Calculated properties

Sc2Zr8O19 (P-4m2) / r2SCAN (remark: signs depend on the cell's orientation) / electronic contribution to the Pockels coefficient r51 -0.13 pm/V / electronic contribution to the Pockels coefficient r13 -0.12 pm/V
Bi2TeSe2 (R3m), holes / r2SCAN + SOC (remark: The undoped crystal's own electrons and holes change the coefficient by 10 μV/K or more up to 10¹⁸ per cm³ at 300 K, up to 10¹⁹ at 600 K and up to 10²⁰ at 900 K, and the second set's often at heavier doping and lower temperature too. Those values, of which some even have their sign reversed, hang on the gap, and on giving electrons and holes the same relaxation time. r2SCAN usually makes a gap too narrow. HSE06 gives these bands a gap of 0.06 eV) / maximum PF/τ at room temperature 14 ×10¹⁰ W/(m K² s) / maximum PF/τ at 600 K 33 ×10¹⁰ W/(m K² s) / maximum PF/τ at 900 K 66 ×10¹⁰ W/(m K² s)
BaMnTeO6 (P312) / r2SCAN+U and HSE06 (remark: signs depend on the cell's orientation) / piezoelectric coefficient d14 -5.4 pC/N / piezoelectric coefficient d22 -3.4 pC/N
Fe2NiO8P2 (#14), for T = 600 K / r2SCAN+U / cubic-to-harmonic force ratio in percent at classical thermal displacements 19 / percentage contribution of four-phonon processes to the scattering of heat-carrying phonons 12 / percentage of lattice thermal conductivity from wave-like tunnelling 18